First-principles data

anatase TiO2 (space group I41/amd), Mn on Ti's site, charge -2, spin 5/2, about D2d symmetry, nucleus: Mn with 6 O at 2.05 to 2.19 Å, part of the defect and with the most spin
functional: HSE06
remark: transition-metal guests' couplings missed their lab check; the orbital term is left out, and may be large
⁵⁵Mn A-tensor principal component (smallest in magnitude): -158 MHz
⁵⁵Mn principal hyperfine coupling constant of intermediate magnitude: -159 MHz
A(⁵⁵Mn) principal value of largest magnitude: -159 MHz
core-polarisation part of the ⁵⁵Mn Fermi contact term: -233 MHz